Simulation summary

According to transition-state theory on optB88-vdW//r2SCAN+rVV10, the reaction [CH3S]* + HfCl4 → Cl* + [CH3S]HfCl3 at a full inhibitor layer of methanethiol (bound by MeSH → CH3S* + ½ H2; 8.1 per nm²) on bare W(110) surface (cell footprint 1.48 nm², gas pressure set to 10 Pa) (remark: not checked against measurements; from a constrained structure, not a true saddle; the final products' energy is unknown; with estimated vibrations) has a base-10 logarithm of the per-site net rate in s⁻¹ at 150 °C, assuming no competing reactions of -20.0, a base-10 logarithm of the per-site net rate in s⁻¹ at 250 °C, assuming no competing reactions of -16.5 and a base-10 logarithm of the per-site net rate in s⁻¹ at 350 °C, assuming no competing reactions of -14.0.
At the transition-state theory on rev-vdW-DF2//r2SCAN+rVV10 level, the reaction O-H* + Ru(tmm)(CO)3 → O-Ru(CO)3(tmm·H)* (Ru(tmm)(CO)3 = tricarbonyl(trimethylenemethane)ruthenium) at a full inhibitor layer of (dimethylamino)trimethylsilane (bound by SiMe3(NMe2) + H* → SiC3H9* + C2H7N; 3.0 per nm²) on hydroxylated m-ZrO2(-111) with 4.5 bridging OH/nm² (cell footprint 1.33 nm², gas pressure set to 10 Pa) (remark: not checked against measurements; from a constrained structure, not a true saddle; the final products' energy is unknown; with estimated vibrations) shows a base-10 logarithm of the per-site net rate in s⁻¹ at 150 °C, assuming no competing reactions of -48.1, a base-10 logarithm of the per-site net rate in s⁻¹ at 250 °C, assuming no competing reactions of -39.0 and a base-10 logarithm of the per-site net rate in s⁻¹ at 350 °C, assuming no competing reactions of -32.8.
At the transition-state theory on r2SCAN+rVV10 level, the reaction HfI4 → HfI3* + I* at a full inhibitor layer of butylphosphonic acid (bound by BuPO3H2 → PC4H10O3* + ½ H2; 5.7 per nm²), less one molecule per cell, on bare Ru(0001) surface (cell footprint 1.57 nm², gas pressure set to 10 Pa) (remark: not checked against measurements; from a constrained structure, not a true saddle; includes a rearrangement of the surface; the inhibitors move aside, over an unknown barrier; the reference layer relaxed to a lower form; the top may be a constrained point on the way into the layer; with estimated vibrations) shows a base-10 logarithm of the per-site net rate in s⁻¹ at 150 °C, assuming no competing reactions of -20.7, a base-10 logarithm of the per-site net rate in s⁻¹ at 250 °C, assuming no competing reactions of -17.1 and a base-10 logarithm of the per-site net rate in s⁻¹ at 350 °C, assuming no competing reactions of -14.7.
At the transition-state theory on r2SCAN+rVV10 level, the reaction Ru(dmbd)(CO)3 → Ru(dmbd)(CO)2* + CO (Ru(dmbd)(CO)3 = tricarbonyl(2,3-dimethylbutadiene)ruthenium) at a full inhibitor layer of trimethoxy(propyl)silane (bound by Si(nPr)(OMe)3 + H* → SiC5H13O2* + CH4O; 2.8 per nm²) on a-SiO2 (4.1 OH/nm²) (cell footprint 1.45 nm², gas pressure set to 10 Pa) (remark: not checked against measurements; from a constrained structure, not a true saddle; one patch of a glass that a learned potential made; the final products' energy is unknown; the slab has a lower form; with estimated vibrations) shows a base-10 logarithm of the per-site net rate in s⁻¹ at 150 °C, assuming no competing reactions of -55.2, a base-10 logarithm of the per-site net rate in s⁻¹ at 250 °C, assuming no competing reactions of -45.4 and a base-10 logarithm of the per-site net rate in s⁻¹ at 350 °C, assuming no competing reactions of -38.6.
At the transition-state theory on rev-vdW-DF2//r2SCAN+rVV10 level, the reaction EtSH → SEt* + H* (by S-H scission; EtSH = ethanethiol) on bare Mo(110) (1.12 nm² cell, gas at 10 Pa) (remark: this method missed its lab check on sticking probabilities; with estimated vibrations) shows a base-10 logarithm of the per-site net rate in s⁻¹ at 150 °C, assuming no competing reactions of 4.5, a base-10 logarithm of the per-site net rate in s⁻¹ at 250 °C, assuming no competing reactions of 4.5, a base-10 logarithm of the per-site net rate in s⁻¹ at 350 °C, assuming no competing reactions of 4.4 and a base-10 logarithm of the per-site net rate in s⁻¹ at 450 °C, assuming no competing reactions of 4.4.
According to transition-state theory on r2SCAN+rVV10, the reaction [C2H5O]* + Ru(tmm)(CO)3 → [C2H5O]Ru(tmm)(CO)2* + CO (Ru(tmm)(CO)3 = tricarbonyl(trimethylenemethane)ruthenium) at a full inhibitor layer of ethanol (bound by EtOH → C2H5O* + ½ H2; 6.7 per nm²) on bare TiN(100) surface (cell footprint 1.78 nm², gas pressure set to 10 Pa) (remark: not checked against measurements; from a constrained structure, not a true saddle; its electronic state is in doubt; the final products' energy is unknown; with estimated vibrations) has a base-10 logarithm of the per-site net rate in s⁻¹ at 150 °C, assuming no competing reactions of -60.1, a base-10 logarithm of the per-site net rate in s⁻¹ at 250 °C, assuming no competing reactions of -49.0 and a base-10 logarithm of the per-site net rate in s⁻¹ at 350 °C, assuming no competing reactions of -41.5.
At the transition-state theory on optB88-vdW//r2SCAN+rVV10 level, the reaction O-H* + Hf(MeCp)2Me2 → O-Hf(MeCp)Me2* + MeCpH (Hf(MeCp)2Me2 = dimethylbis(methylcyclopentadienyl)hafnium) at a full inhibitor layer of (dimethylamino)trimethylsilane (bound by SiMe3(NMe2) + H* → SiC3H9* + C2H7N; 2.5 per nm²), less one molecule per cell, on a-HfO2 (6.7 OH/nm²) (cell footprint 1.19 nm², gas pressure set to 10 Pa) (remark: not checked against measurements; one patch of a glass that a learned potential made; with estimated vibrations) shows a base-10 logarithm of the per-site net rate in s⁻¹ at 150 °C, assuming no competing reactions of -19.2, a base-10 logarithm of the per-site net rate in s⁻¹ at 250 °C, assuming no competing reactions of -15.7 and a base-10 logarithm of the per-site net rate in s⁻¹ at 350 °C, assuming no competing reactions of -13.6.
According to transition-state theory on optB88-vdW//r2SCAN+rVV10, the reaction [C2H5O]* + HfCl4 → Cl* + [C2H5O]HfCl3 at a full inhibitor layer of ethanol (bound by EtOH + OH* → C2H5O* + H2O; 5.4 per nm²), less one molecule per cell, on a-Al2O3 (7.2 OH/nm²) (cell footprint 1.11 nm², gas pressure set to 10 Pa) (remark: not checked against measurements; from a constrained structure, not a true saddle; one patch of a glass that a learned potential made; the products lie above the transition state; the slab has a lower form; with estimated vibrations) has a base-10 logarithm of the per-site net rate in s⁻¹ at 150 °C, assuming no competing reactions of -2.6, a base-10 logarithm of the per-site net rate in s⁻¹ at 250 °C, assuming no competing reactions of 1.6 and a base-10 logarithm of the per-site net rate in s⁻¹ at 350 °C, assuming no competing reactions of 2.8.
According to transition-state theory on r2SCAN+rVV10, the reaction [C4H9S]* + TaCl5 → Cl* + [C4H9S]TaCl4 at a full inhibitor layer of butanethiol (bound by BuSH → C4H9S* + ½ H2; 6.1 per nm²), less one molecule per cell, on bare Cu(111) surface (cell footprint 1.48 nm², gas pressure set to 10 Pa) (remark: not checked against measurements; from a constrained structure, not a true saddle; the top may be a constrained point on the way into the layer; with estimated vibrations) has a base-10 logarithm of the per-site net rate in s⁻¹ at 250 °C, assuming no competing reactions of -4.2, a base-10 logarithm of the per-site net rate in s⁻¹ at 400 °C, assuming no competing reactions of -3.4 and a base-10 logarithm of the per-site net rate in s⁻¹ at 550 °C, assuming no competing reactions of -2.9.
At the transition-state theory on r2SCAN+rVV10 level, the reaction O-H* + RuCpEt(CO)2 → O-RuEt(CO)2* + CpH (RuCpEt(CO)2 = dicarbonyl(cyclopentadienyl)(ethyl)ruthenium) on β-Si3N4(0001) with 6.0 × 10¹⁴ cm⁻² OH and 6.0 × 10¹⁴ cm⁻² NH (cell footprint 1.50 nm², gas pressure set to 10 Pa) (remark: this method missed its lab check on sticking probabilities; the slab has a lower form; with estimated vibrations) shows a base-10 logarithm of the per-site net rate in s⁻¹ at 150 °C, assuming no competing reactions of -13.8, a base-10 logarithm of the per-site net rate in s⁻¹ at 250 °C, assuming no competing reactions of -10.9, a base-10 logarithm of the per-site net rate in s⁻¹ at 350 °C, assuming no competing reactions of -9.0 and a base-10 logarithm of the per-site net rate in s⁻¹ at 450 °C, assuming no competing reactions of -7.7.
At the transition-state theory on ωB97M-V//r2SCAN+rVV10 level, the reaction Ge-H* + SiH3Me → Ge-SiH2Me* + H2 (SiH3Me = methylsilane) on H-terminated Ge(100)-(2×1), one H per surface dimer atom (cell footprint 1.28 nm², gas pressure set to 10 Pa) (remark: r2SCAN+rVV10 missed its lab check on sticking probabilities; other bonds change too) shows a base-10 logarithm of the per-site net rate in s⁻¹ at 150 °C, assuming no competing reactions of -21.0, a base-10 logarithm of the per-site net rate in s⁻¹ at 250 °C, assuming no competing reactions of -16.8, a base-10 logarithm of the per-site net rate in s⁻¹ at 350 °C, assuming no competing reactions of -13.9 and a base-10 logarithm of the per-site net rate in s⁻¹ at 450 °C, assuming no competing reactions of -11.8.
At the transition-state theory on HSE06-D3(BJ)//r2SCAN+rVV10 level, the reaction MoCl5 → MoCl4* + Cl* at a full inhibitor layer of butanethiol (bound by BuSH + OH* → C4H9S* + H2O; 4.1 per nm²), less one molecule per cell, on native oxide of tungsten, modeled as amorphous WO3 with 4.1 OH per nm² (cell footprint 1.46 nm², gas pressure set to 10 Pa) (remark: not checked against measurements; a product has no bond to the surface, and might desorb; from a constrained structure, not a true saddle; one patch of a glass that a learned potential made; the product can fall back, so it assumes a further step that takes 1 s; with estimated vibrations) shows a base-10 logarithm of the per-site net rate in s⁻¹ at 250 °C, assuming no competing reactions of -1.0, a base-10 logarithm of the per-site net rate in s⁻¹ at 400 °C, assuming no competing reactions of -1.0 and a base-10 logarithm of the per-site net rate in s⁻¹ at 550 °C, assuming no competing reactions of -3.2.
According to transition-state theory on r2SCAN+rVV10, the reaction Cl* + SiH4 → H* + SiH3Cl on Si(100)-(2×1), with one Cl on each dimer atom (1.18 nm² cell, gas at 10 Pa) (remark: this method missed its lab check on sticking probabilities) has a base-10 logarithm of the per-site net rate in s⁻¹ at 150 °C, assuming no competing reactions of -16.1, a base-10 logarithm of the per-site net rate in s⁻¹ at 250 °C, assuming no competing reactions of -12.7, a base-10 logarithm of the per-site net rate in s⁻¹ at 350 °C, assuming no competing reactions of -10.4 and a base-10 logarithm of the per-site net rate in s⁻¹ at 450 °C, assuming no competing reactions of -8.7.
According to transition-state theory on optB88-vdW//r2SCAN+rVV10, the reaction HfCpCl3 → Hf(C5H5)Cl2* + Cl* (HfCpCl3 = trichloro(cyclopentadienyl)hafnium) on a-Ta2O5 (4.7 OH/nm²) (cell footprint 1.27 nm², gas pressure set to 10 Pa) (remark: r2SCAN+rVV10 missed its lab check on sticking probabilities; includes a surface proton's move; one patch of a glass that a learned potential made; the product can fall back, so it assumes a further step that takes 1 s; the saddle may be that of another motion; the slab has a lower form) has a base-10 logarithm of the per-site net rate in s⁻¹ at 150 °C, assuming no competing reactions of -2.5, a base-10 logarithm of the per-site net rate in s⁻¹ at 250 °C, assuming no competing reactions of -1.8, a base-10 logarithm of the per-site net rate in s⁻¹ at 350 °C, assuming no competing reactions of -1.5 and a base-10 logarithm of the per-site net rate in s⁻¹ at 450 °C, assuming no competing reactions of -2.7.